DFT results

bulk InSb (F-43m) in which 6.25% of the antimony sites are occupied by nitrogen (impurity density 9.0×10²⁰ cm⁻³), r2SCAN+rVV10 cell dimensions of the dopant-free crystal, periodic dopants in the neutral charge state, local point group -43m by DFT-r2SCAN (remark: not checked against measurements) => ⟨d_NN⟩ around N 2.282 Å, magnitude of the N off-centring from the lattice site 0.00 Å, mean bond distance between the atom to be replaced and its first neighbours in the perfect host crystal 2.824 Å